solid Ga2(C8H14BO)2(tBu)4 (C8H14BO has SMILES [O-]B1C2CCCC1CCC2) (molecular crystal, space group P1, 1 formula unit per primitive cell) was studied in rev-vdW-DF2, where its average gallium–oxygen bond length equals 2.039 Å, its average gallium–carbon bond length equals 2.031 Å, its min. intermol. H-H dist. equals 2.11 Å, its shortest intermolecular d(C···H) equals 2.76 Å and its min. intermol. C-C dist. equals 3.62 Å.
Within rev-vdW-DF2, solid Ga2(C4H7O2)2(Et)4 (C4H7O2 has SMILES CC(=O)C(C)[O-]) (P-1 molecular crystal, 2 f.u. per primitive unit cell, hypothetical packing using the Al analogue as template, disorder reduced to one ordered configuration) is found to have an average gallium–oxygen bond length of 2.142 Å, an average gallium–carbon bond length of 1.986 Å, a shortest intermolecular d(O···H) of 2.36 Å, a shortest intermolecular d(C···H) of 2.71 Å and a min. intermol. H-H dist. of 2.15 Å.